DFT results

r2SCAN+rVV10 run on Mg10Cd4SnTe16 (space group Imm2, #44), silver interstitial (remark: may include the filling of a band) finished: Ag binding energy (one added atom) = -0.08 eV
r²SCAN run on Lu3ScCr6O24 (space group C2, #5), silver interstitial (remark: may include the filling of a band) finished: Ag binding energy (one added atom) = 0.05 eV
r2SCAN+rVV10 run on Hg3Te2Se (space group C2), interstitial Ag (remark: may include the filling of a band) finished: Ag binding energy (one added atom) = -0.97 eV
r²SCAN run on LuMo(PO4)3 (space group R-3, #148), silver interstitial (remark: may include the filling of a band) finished: Ag binding energy (one added atom) = 0.01 eV